Calculated properties

Crystal & Symmetry & Theory & Result \\
\hline
trigonal KPaTeO₆ & P3̄1c & r2SCAN & conduction-band density-of-states effective mass 19 m₀; effective density of states in the conduction band at 300 K 2e+21 cm⁻³; gap to the next-higher conduction band 0.00 eV; hole effective mass 4.6 m₀; effective hole mass for density of states calculations 8.0 m₀; valence band effective density of states N_v at 300 K 5.7e+20 cm⁻³ \\
orthorhombic Pd₈AgSi₂ & Immm & r2SCAN & Pd 4d projected DOS at the Fermi level (states/eV per Pd atom) 0.27; Ag 4d projected DOS at the Fermi level (states/eV per Ag atom) 0.12; Si 3p projected DOS at the Fermi level (states/eV per Si atom) 0.35 \\
orthorhombic Hf₅Co₂Bi₂ & Cmce & r2SCAN & N(E_F) with SOC 0.66 per eV per atom \\
Bi4(BO3)4(O2) & P-1 & r2SCAN & E above hull 68 meV/atom; atomization energy per atom 5.09 eV/atom; D_calc 6.31 g/cm^3; heat of formation with spin-orbit effects included -1.649 eV/atom \\